DFT results

Q: What does DFT (PBEsol) give for lithium hydrogen selenide [Pmc2$_{1}$]?
A: The calculated E$_{g}$ is 2.48 eV.

Q: What does revTPSS give for potassium uranate [I4/mmm]?
A: The calculated E$_{g}$ is 2.02 eV.

Task: estimate the r2SCAN meta-GGA result for Ti$_{5}$MoRu$_{4}$ [P4/mmm] (+4.5% shear strain between [001] and [110]).
Answer: calculated E$_{g}$ 0.00 eV

Q: What does MVS give for AlAgF$_{6}$ [R-3] (remark: doubtful: a missing or small moment may come from starting with too little spin, or none)?
A: The calculated E$_{g}$ is 0.00 eV.

Task: estimate the SCAN+rVV10 result for Cr$_{2}$BiTe$_{6}$ [P-31m].
Answer: calculated E$_{g}$ 0.00 eV

Task: estimate the B1WC result for C$_{5}$H$_{6}$O$_{2}$ [P2$_{1}$/c] (at 1.5 GPa).
Answer: calculated E$_{g}$ 3.91 eV

Q: What does HSE06 hybrid DFT give for TlRbLi2TeSe [Pm] (-1.5% biaxial strain in the (001) plane)?
A: The calculated E$_{g}$ is 1.90 eV.

Q: What does HSE06@PBE give for BaSe2Mo2O11 [Cmc21] (+0.75% biaxial strain in the (010) plane)?
A: The calculated E$_{g}$ is 4.22 eV.

Task: estimate the DFT (PBEsol) result for Ba$_{3}$Fe$_{3}$Si$_{2}$TaO$_{14}$ [P321] (spins 120° order) (remark: doubtful).
Answer: calculated E$_{g}$ 1.23 eV

Task: estimate the LDA (VWN) result for MgCdSe$_{2}$ [P4/mmm].
Answer: calculated E$_{g}$ 0.00 eV

Task: estimate the HSE06+D3 result for Sb4TeSe3Br4 [P3m1].
Answer: calculated E$_{g}$ 1.42 eV

Task: estimate the r2SCAN meta-GGA result for HfV$_{2}$WO$_{10}$ [P4] (at 10 GPa).
Answer: calculated E$_{g}$ 1.28 eV

Task: estimate the HSE06+D3(BJ) result for C$_{4}$H$_{6}$ [C2/m].
Answer: calculated E$_{g}$ 6.07 eV

In the lab, unstrained La3NbO7 (phase not stated) shows a band gap of 3.9 eV (powder).
Q: What does HISS give for weberite-type La$_{3}$NbO$_{7}$ [Pnma] (+2.4% biaxial strain in the (100) plane, other dimensions held)?
A: The calculated E$_{g}$ is 5.24 eV.

As measured, unstrained PbWO4 (scheelite, I41/a) has a band gap of 3.9 eV.
Task: estimate the HSE06 hybrid DFT result for scheelite-type PbWO4 [I41/a] (+1% uniaxial strain along [001]).
Answer: calculated E$_{g}$ 4.55 eV

Task: estimate the r2SCAN+SOC result for Pd$_{4}$AuCuSn$_{4}$ [Pm] (+1.2% uniaxial strain along [010]).
Answer: calculated E$_{g}$ 0.00 eV